DFT results

At the r²SCAN+U level, CaMo2O4 in Fd-3m shows a phonon mean free path at 50% cumulative lattice thermal conductivity at room temperature (BTE, r2SCAN+U) of 61.2 nm, a relative weight of four-phonon processes in the scattering of heat-conducting phonons at room temperature (r2SCAN+U Boltzmann transport) of 13.0 % and an enhancement of lattice thermal conductivity by isotopic purification at room temperature (r2SCAN+U) of 3.2 %.

At the r2SCAN meta-GGA level, Y3HfN4 in C2/m shows a theoretical density of 7.60 g/cm3, a ΔE vs. competing phases of 2 meV per atom, a cohesive energy Ec of 6.71 eV atom⁻¹ and a DOS at the Fermi level of 0.15 per eV per atom.

According to r2SCAN meta-GGA, Sr2Ge3 in Cmcm has an atomic volume of 27 Å3/atom.

At the r²SCAN+rVV10 level, Nd2MgSb4 in P-4m2 shows a formation energy of -0.9 eV atom⁻¹.

According to Meep, on r²SCAN+rVV10, ordered HgTe0.75Se0.25 in Pmn21 has an ER of the wire-grid polarizer (WGP) at 248 nm of 19.1 dB and a wire grid polarizer transmission (248 nm) of 51 %.

At the Meep, on r²SCAN level, Ag2HgSnTe4 in I-42m shows an ER of the wire-grid polarizer (WGP) at 365 nm of 24.3 dB and a wire grid polarizer transmission (365 nm) of 67 %.

At the isotropic Eliashberg theory in r²SCAN level, Hf2Zn in I4/mmm shows an isotropic Migdal–Eliashberg critical temperature of 0.6 K.

According to HSE06 hybrid DFT, Hf3O3N2 in Cmcm has a κ_lat (a axis, 300 K, HSE06 BTE) of 17.28 W/m-K, a κph,b (300 K, HSE06 BTE) of 12.89 W/m-K, a lattice thermal conductivity along the c axis at room temperature (BTE, HSE06) of 18.45 W/m-K, a cutoff MFP giving half of the total lattice thermal conductivity at room temperature by the BTE with the HSE06 hybrid functional of 108.9 nm, an average lattice thermal conductivity without isotope scattering at room temperature from the Boltzmann transport equation using HSE06 of 16.27 W/m-K and a fractional four-phonon scattering rate Γ4/Γ_tot of heat-carrying phonons at room temperature from the HSE06 Boltzmann transport equation (BTE) of 4.7 %.

At the HSE06 hybrid DFT level, Mg2ZnO3 in P-3m1 shows a κ_lat (a axis, 300 K, HSE06 BTE) of 13.74 W/m-K, a κph,b (300 K, HSE06 BTE) of 13.74 W/m-K, a lattice thermal conductivity along the c axis at room temperature (BTE, HSE06) of 8.76 W/m-K, a cutoff MFP giving half of the total lattice thermal conductivity at room temperature by the BTE with the HSE06 hybrid functional of 12.9 nm, an average lattice thermal conductivity without isotope scattering at room temperature from the Boltzmann transport equation using HSE06 of 12.52 W/m-K and a fractional four-phonon scattering rate Γ4/Γ_tot of heat-carrying phonons at room temperature from the HSE06 Boltzmann transport equation (BTE) of 9.1 %.

According to r2SCAN meta-GGA, Hf2MoTl in P4/mmm has an atomic volume of 20 Å3/atom.

According to HSE06+D3, Ag2BeGeTe4 in I-4 has a calculated lowest direct bandgap of 1.37 eV, a theoretical density of 6.18 g/cm3 and a ΔE vs. competing phases of 19 meV per atom.

According to r2SCAN meta-GGA, ZrNbGa in P63/mmc has a net magnetization of 0.0 Bohr magnetons per atom.

According to HSE06 with spin-orbit coupling where it matters, averaged at 300 K, over all directions, SrCa2CdO4 in Cmmm has an avg. mh* at the HSE06 level of 1.25 m0.

At the Eliashberg theory (on r²SCAN's linear response, with PBEsol's spin-orbit correction) level, Sr2AuIn3 in Cm shows a λ × mean-squared phonon energy of 41 meV² and a logarithmic average phonon frequency ω_log in r2SCAN, including any spin-orbit correction of 8.2 meV.

At the Meep, on r²SCAN level, L21 Ni2TaAl shows an ER of the wire-grid polarizer (WGP) at 248 nm of 28.5 dB and a wire grid polarizer transmission (248 nm) of 53 %.

At the HSE06 hybrid DFT level, ordered CdSn0.5Si0.5P2 in I-4 shows a net magnetization of 0.0 Bohr magnetons per atom.